Simulation summary

PBE+rVV10L run on L12 Pt3In (space group Pm-3m) finished: electronic density of states near the Fermi level (within about 0.2 eV) = 0.779 states/eV per atom, mean Fermi speed = 3.826 10⁵ m/s
r²SCAN run on Al₄N₃Sb (space group No. 156), under an applied pressure of 2 GPa finished: electronic density of states near the Fermi level (within about 0.2 eV) = 0.132 states/eV per atom
LAK run on Co2FeSi (space group Fm-3m) (remark: doubtful) finished: electronic density of states near the Fermi level (within about 0.2 eV) = 0.143 states/eV per atom, degree of spin polarisation around E_F = 99.59 %
GGA-PBEsol run on YbMn₂SbBi (space group No. 156) (remark: doubtful) finished: electronic density of states near the Fermi level (within about 0.2 eV) = 0.260 states/eV per atom
rSCAN run on chromium molybdenum carbide CrMoC₂ (space group No. 166), (0001) biaxial strain, ε = +2% finished: electronic density of states near the Fermi level (within about 0.2 eV) = 0.400 states/eV per atom, mean Fermi speed = 3.813 10⁵ m/s, degree of spin polarisation around E_F = 6.88 %, largest local magnetic moment (spin contribution) = 2.437 μB, strain energy = 12.12 meV/atom, average in-plane stress (σ_xx + σ_yy)/2 (tensile > 0) = 10.23 GPa
GGA-PBEsol run on copper gallium nitride Cu₃GaN (space group No. 221), under an applied pressure of 5 GPa finished: electronic density of states near the Fermi level (within about 0.2 eV) = 0.365 states/eV per atom
rev-vdW-DF2 run on TiNbAl₆ intermetallic (space group No. 12), (100) biaxial strain, ε = +1% finished: electronic density of states near the Fermi level (within about 0.2 eV) = 0.345 states/eV per atom, strain energy = 2.885 meV/atom, average in-plane stress (σ_xx + σ_yy)/2 (tensile > 0) = 2.735 GPa
MS2 run on HfW2Ge3Si3 (space group I4mm), on the lattice of VW2Ge3Si3 finished: electronic density of states near the Fermi level (within about 0.2 eV) = 0.192 states/eV per atom
GGA-PBEsol run on WMo intermetallic (space group No. 166) finished: electronic density of states near the Fermi level (within about 0.2 eV) = 0.754 states/eV per atom, mean Fermi speed = 6.861 10⁵ m/s
WC+SOC run on Fe (space group Fm-3m) (remark: doubtful) finished: electronic density of states near the Fermi level (within about 0.2 eV) = 1.623 states/eV per atom, mean Fermi speed = 3.715 10⁵ m/s
LDA run on SbAlP2 (space group R3m) finished: electronic density of states near the Fermi level (within about 0.2 eV) = 0.148 states/eV per atom, mean Fermi speed = 4.731 10⁵ m/s, elastic stiffness constant C11 = 91.31 GPa, elastic stiffness constant C12 = 40.83 GPa, elastic stiffness constant C13 = 15.59 GPa, elastic stiffness constant C33 = 50.11 GPa
PW91 run on Sc4Os2InAl (space group Pmmm) finished: electronic density of states near the Fermi level (within about 0.2 eV) = 0.334 states/eV per atom
GGA-PBE run on CaAgO2 (space group Cmme) finished: electronic density of states near the Fermi level (within about 0.2 eV) = 0.192 states/eV per atom
r²SCAN run on ruthenium molybdenum silicide RuMo₂Si₆ (space group No. 164) finished: electronic density of states near the Fermi level (within about 0.2 eV) = 0.515 states/eV per atom
GGA-PBE run on Zr₂RhGa intermetallic (space group No. 47) finished: electronic density of states near the Fermi level (within about 0.2 eV) = 0.885 states/eV per atom, mean Fermi speed = 3.661 10⁵ m/s
GGA-PBEsol run on TlGaBi2 (space group P4/mmm) (remark: doubtful: the k-mesh, or the interpolation on it, may be too coarse) finished: electronic density of states near the Fermi level (within about 0.2 eV) = 0.454 states/eV per atom, mean Fermi speed = 6.331 10⁵ m/s
LDA run on SnSiGe₂ (space group No. 156), [11-20] axis strained by +3%, remaining dimensions unchanged finished: electronic density of states near the Fermi level (within about 0.2 eV) = 0.070 states/eV per atom, strain energy = 7.653 meV/atom, applied uniaxial stress (σ > 0 for tension) = 3.465 GPa
GFN1-xTB (tight binding) run on GeSi₄C₄Sn (space group No. 44), (001) biaxial strain, ε = -1% finished: electronic density of states near the Fermi level (within about 0.2 eV) = 0.184 states/eV per atom, strain energy = 2.104 meV/atom, average in-plane stress (σ_xx + σ_yy)/2 (tensile > 0) = -2.563 GPa
LDA run on platinum palladium telluride PtPdTe₄ (space group No. 10) finished: electronic density of states near the Fermi level (within about 0.2 eV) = 0.461 states/eV per atom
LDA+SOC run on zirconium nitride ZrN (space group No. 194), [0001] axis strained uniaxially by +0.5% finished: electronic density of states near the Fermi level (within about 0.2 eV) = 0.390 states/eV per atom, mean Fermi speed = 4.548 10⁵ m/s
r²SCAN run on tantalum germanide TaGe (space group No. 194) (remark: doubtful) finished: electronic density of states near the Fermi level (within about 0.2 eV) = 0.463 states/eV per atom
LDA run on copper lead oxide CuPbO₂, 2D sheet finished: electronic density of states near the Fermi level (within about 0.2 eV) = 0.222 states/eV per atom
GGA-PBE run on face-centered cubic Pd finished: electronic density of states near the Fermi level (within about 0.2 eV) = 2.245 states/eV per atom, mean Fermi speed = 2.748 10⁵ m/s, modulus of rigidity (Hill average) = 43.60 GPa, E_VRH = 120.4 GPa, elastic stiffness constant C11 = 200.9 GPa, elastic stiffness constant C12 = 152.9 GPa; vs measured: shear modulus 48.1 GPa (293 K), Young's modulus 124 GPa (298 K), C11 227.1 GPa (single crystal, 300 K), C12 177.1 GPa (single crystal, 293 K, ultrasonic)
GGA-PBE run on Mn₂NBr (space group No. 166) (remark: not the ground state) finished: electronic density of states near the Fermi level (within about 0.2 eV) = 0.572 states/eV per atom, mean Fermi speed = 2.532 10⁵ m/s, largest local magnetic moment (spin contribution) = 2.713 μB
GGA-PBEsol run on hafnium cobalt silicide HfCoSi (space group No. 216) finished: electronic density of states near the Fermi level (within about 0.2 eV) = 1.445 states/eV per atom, mean Fermi speed = 1.724 10⁵ m/s, degree of spin polarisation around E_F = -24.89 %, modulus of rigidity (Hill average) = 50.20 GPa, E_VRH = 136.8 GPa, elastic stiffness constant C11 = 265.5 GPa
GGA-PBEsol run on alpha-Ti (space group P63/mmc), +0.75% uniaxial strain along [0001] finished: electronic density of states near the Fermi level (within about 0.2 eV) = 1.073 states/eV per atom, mean Fermi speed = 2.735 10⁵ m/s, strain energy = 0.398 meV/atom, applied uniaxial stress (σ > 0 for tension) = 1.079 GPa
GGA-PBE run on MgAlCH (space group No. 123), [110] axis strained uniaxially by +1.5% finished: electronic density of states near the Fermi level (within about 0.2 eV) = 0.105 states/eV per atom
GGA-PBEsol run on L12 AuCu3 (space group Pm-3m) finished: electronic density of states near the Fermi level (within about 0.2 eV) = 0.285 states/eV per atom
GGA-PBE run on niobium tungsten oxide NbWO₄ (space group No. 65), sheared by +2.25% between the [001] and [100] axes (remark: doubtful: the average over energy may be far from the value at the Fermi level itself, and can even change the other way) finished: electronic density of states near the Fermi level (within about 0.2 eV) = 0.475 states/eV per atom
LDA run on titanium aluminum oxide TiAlO₃ (space group No. 161) finished: electronic density of states near the Fermi level (within about 0.2 eV) = 0.496 states/eV per atom, degree of spin polarisation around E_F = 88.30 %, largest local magnetic moment (spin contribution) = 0.665 μB
GGA-PBE run on lead niobium oxide PbNbO₃ (space group No. 221) finished: electronic density of states near the Fermi level (within about 0.2 eV) = 0.380 states/eV per atom
GGA-PBE run on Ta₂WMo₂ intermetallic (space group No. 69), [001] axis strained uniaxially by -0.8% finished: electronic density of states near the Fermi level (within about 0.2 eV) = 0.549 states/eV per atom